{"formula": "trigonal C6 Si5 Ti1", "sg": "P3m1, No. 156", "case": "neutral Si-on-C antisite defect (site 3 of 6), 48-atom supercell", "xc": "PBE", "calculated largest energy gap near the Fermi level [eV]": 0.640, "calculated energy of the lowest unoccupied state relative to the highest occupied state [eV]": 0.085}
{"formula": "yttrium monochloride", "case": "S substitutional on Cl in a sheet, doped with 12.5% sulfur", "xc": "PBE", "remark": "doubtful", "density of states within about 0.4 eV of the Fermi energy [states/eV per atom]": 1.081}
{"formula": "orthorhombic zirconium(IV) oxide", "sg": "Pca2_1, No. 29", "case": "(100) surface, film thickness 10.6 Å", "xc": "r2SCAN", "remark": "doubtful: the cells may differ in a second way, such as a distortion that only some of them made, so their differences needn't come from the stated change", "E_vac − E_VBM [eV]": 7.41}
{"formula": "Ba2SrCaTi4O12", "sg": "I4/mmm", "xc": "PBE", "ρ [g cm⁻³]": 5.199, "⟨dNN⟩ [angstrom]": 2.148, "cell length a [angstrom]": 7.957, "c [angstrom]": 7.929, "average distance from Sr to its 12 nearest neighbors [angstrom]": 2.797, "average distance from Ca to its 12 nearest neighbors [angstrom]": 2.785}